{"compound": "amorphous multicomponent oxide with In, Ga and Zn cations in a mole ratio of 5:1:6", "system": "O atom (of those within 4 Å) whose 1s level changes most at an O vacancy (charge 0)", "method": "r2SCAN with a full core hole", "remark": "such values missed their lab check; a learned potential made the glass; some sites may ionize in a larger cell; some sites include a lasting rearrangement of the glass", "centroid of the O K-edge absorption (over 528 to 548 eV, with 1 eV broadening, calibrated to ZnO's measured peak, mean over the 3 sites where it's bonded to 2 In, 1 Ga and 1 Zn) [eV]": 538.37, "centroid of the O K-edge absorption (over 528 to 548 eV, with 1 eV broadening, calibrated to ZnO's measured peak, mean over the 5 sites where it's bonded to 1 In and 3 Zn) [eV]": 538.42, "shift of the onset of the O K-edge absorption (relative to the same atom without the defect, mean over 26 sites) [eV]": -0.16, "shift of the onset of the O K-edge absorption (relative to the same atom without the defect, lowest of 26 sites) [eV]": -0.50, "shift of the onset of the O K-edge absorption (relative to the same atom without the defect, highest of 26 sites) [eV]": 0.51, "scatter (1σ) of the shift of the onset of the O K-edge absorption (over 26 sites) [eV]": 0.29}